Computed values

| Compound | System | Functional | Shortest bond from adsorbate C to surface As [Å] | Shortest bond from adsorbate O to surface Ga [Å] | Largest change in C-C bond length on adsorption [Å] | Maximum adsorption-induced C–O bond length change [Å] | Maximum adsorption-induced O–H bond length change [Å] |
|---|---|---|---|---|---|---|---|
| enol H(hfac) adsorbate on a clean GaAs(110) surface | 0.74 intact molecules per nm² | r2SCAN+rVV10 | 2.05 | 1.88 | 0.132 | 0.111 | -0.038 |